Calculated properties

Formula, Symmetry, Case, Method, Remark, Result
CaCd2As2, P-3m1, -, DFT-LDA, -, theoretical gap between filled and empty levels 0.088 eV
ordered AlP0.5Sb0.5, P-4m2, "neutral aluminum vacancy, 32-atom cell", DFT-LDA, -, theoretical gap between filled and empty levels 0.000 eV
Ga3PAs2, P3m1, "neutral phosphorus antisite on the gallium site (site 3 of 6), 36-atom cell", DFT (PBE), -, theoretical gap between filled and empty levels 0.045 eV
InGaAlAs3, P1, "neutral indium antisite on the arsenic site (site 3 of 6), 24-atom cell", DFT (PBEsol), -, theoretical gap between filled and empty levels 0.000 eV
ZnIn2S4, -, sheet, DFT-LDA, -, theoretical gap between filled and empty levels 0.000 eV
Al3BiAsSb, P3m1, "Ga substituting for Al (next to 1 As and 3 Sb), 1 in 12", DFT-LDA, -, theoretical gap between filled and empty levels 0.075 eV
Pb2SnSe3, P2/m, "neutral selenium vacancy (site 2 of 4), 24-atom cell", HSEsol, -, theoretical gap between filled and empty levels 0.000 eV
InGa5P2As4, P3m1, -, WC, -, theoretical gap between filled and empty levels 0.120 eV
tungsten(VI) oxide, Pm-3m, "nitrogen at the oxygen position, 1 in 24", RPBE, -, theoretical gap between filled and empty levels 0.000 eV
MgAl2TiO6, P-3m1, "neutral magnesium vacancy, 40-atom cell", r2SCAN meta-GGA, "doubtful: the moment doesn't fit the electron count, so bands are partly filled on this k-mesh", theoretical gap between filled and empty levels 0.000 eV
SnPbTe2, P4/nmm, "neutral tellurium vacancy (next to 5 Pb and 1 Sn), 32-atom cell", DFT (PBE), -, theoretical gap between filled and empty levels 0.000 eV
Sr6Mg11AlSb12, P31m, -, HSE06 hybrid DFT, "doubtful: the moment doesn't fit the electron count, so bands are partly filled on this k-mesh", theoretical gap between filled and empty levels 0.000 eV; largest spin moment on one atom 0.020 μB